Task: estimate the a dielectric-dependent hybrid with spin–orbit coupling result for the β-AlInxGa1−xO3 (x = 0.25)–β-AlGaO3 heterointerface grown on β-Al0.25Ga1.75O3(−201) (remark: this method failed a lab check: barrier for holes).
Answer: ΔE_v (β-AlIn0.25Ga0.75O3 relative to β-AlGaO3) 0.186 eV

Q: What does a dielectric-dependent hybrid with spin–orbit coupling give for the LaScO3–LaScxIn1−xO3 (x = 0.25) heterointerface grown on LaSc0.25In0.75O3(001)?
A: The ΔE_v (LaScO3 relative to LaSc0.25In0.75O3) is -0.098 eV, the calculated band gap of LaScO3 is 6.090 eV and the calculated band gap of LaSc0.25In0.75O3 is 5.433 eV.

Q: What does HSE06 with spin–orbit coupling give for the Ge1−xSnx (x = 0.125)–ZnSe heterointerface grown on Ge(110)?
A: The ΔE_v (Ge0.875Sn0.125 relative to ZnSe) is 1.820 eV, the calculated band gap of Ge0.875Sn0.125 is 0.266 eV and the calculated band gap of ZnSe is 2.319 eV.

Q: What does HSE06 with spin–orbit coupling give for the CdS1−xTex (x = 0.4375)–AlxGa1−xSb (x = 0.375) heterointerface grown on GaSb(110)?
A: The ΔE_v (CdS0.5625Te0.4375 relative to Al0.375Ga0.625Sb) is -1.083 eV, the calculated band gap of CdS0.5625Te0.4375 is 1.317 eV and the calculated band gap of Al0.375Ga0.625Sb is 1.047 eV.

Q: What does a dielectric-dependent hybrid with spin–orbit coupling give for the KxAg1−xSbO3 (x = 0.5)–SrSnxGe1−xO3 (x = 0.75) heterointerface grown on BaGeO3(001)?
A: The ΔE_v (K0.5Ag0.5SbO3 relative to SrSn0.75Ge0.25O3) is 0.881 eV, the calculated band gap of K0.5Ag0.5SbO3 is 1.153 eV and the calculated band gap of SrSn0.75Ge0.25O3 is 4.108 eV.

Task: estimate the a dielectric-dependent hybrid with spin–orbit coupling result for the KNbO3–CaSnO3 heterointerface grown on KNbO3(001).
Answer: ΔE_v (KNbO3 relative to CaSnO3) 0.805 eV, calculated band gap of KNbO3 2.889 eV and calculated band gap of CaSnO3 4.792 eV

Task: estimate the a dielectric-dependent hybrid with spin–orbit coupling result for the PbZrxSn1−xO3 (x = 0.25)–CaSnO3 heterointerface grown on NdScO3(001).
Answer: ΔE_v (PbZr0.25Sn0.75O3 relative to CaSnO3) 1.217 eV, calculated band gap of PbZr0.25Sn0.75O3 3.371 eV and calculated band gap of CaSnO3 4.693 eV

Task: estimate the a dielectric-dependent hybrid with spin–orbit coupling result for the SrZrxSn1−xO3 (x = 0.75)–BaSnO3 heterointerface grown on BaSnO3(001).
Answer: ΔE_v (SrZr0.75Sn0.25O3 relative to BaSnO3) -0.032 eV, calculated band gap of SrZr0.75Sn0.25O3 6.146 eV and calculated band gap of BaSnO3 3.031 eV

Q: What does a dielectric-dependent hybrid with spin–orbit coupling give for the LaAlxY1−xO3 (x = 0.75)–KNbO3 heterointerface grown on SrTiO3(001)?
A: The ΔE_v (LaAl0.75Y0.25O3 relative to KNbO3) is -0.008 eV, the calculated band gap of LaAl0.75Y0.25O3 is 6.404 eV and the calculated band gap of KNbO3 is 2.983 eV.

Task: estimate the a dielectric-dependent hybrid with spin–orbit coupling result for SrHf0.25Ti0.75O3/La0.5Bi0.5ScO3 on BaTiO3(001).
Answer: ΔE_v (SrHf0.25Ti0.75O3 relative to La0.5Bi0.5ScO3) -0.733 eV, calculated band gap of SrHf0.25Ti0.75O3 3.686 eV and calculated band gap of La0.5Bi0.5ScO3 3.818 eV

Task: estimate the a dielectric-dependent hybrid with spin–orbit coupling result for the β-(AlxGa1−x)2O3 (x = 0.375)–β-(AlxGa1−x)2O3 (x = 0.625) heterointerface grown on β-Al1.25Ga0.75O3(001) (remark: this method failed a lab check: barrier for holes).
Answer: ΔE_v (β-Al0.75Ga1.25O3 relative to β-Al1.25Ga0.75O3) 0.137 eV

Q: What does a dielectric-dependent hybrid with spin–orbit coupling give for the KTaxNb1−xO3 (x = 0.25)–PbHfO3 heterointerface grown on KTa0.25Nb0.75O3(001)?
A: The ΔE_v (KTa0.25Nb0.75O3 relative to PbHfO3) is -0.737 eV, the calculated band gap of KTa0.25Nb0.75O3 is 3.019 eV and the calculated band gap of PbHfO3 is 3.055 eV.